Simulation summary

Zn$_4$SSe$_3$ (Amm2, orthorhombic), ε_[010] = -1.5%, uniaxial by DFT (r2SCAN) → volume 22 Å³ per atom
AgIn$_3$P$_2$Se$_2$ (P-4m2, tetragonal) by SG4 → volume 26 Å³ per atom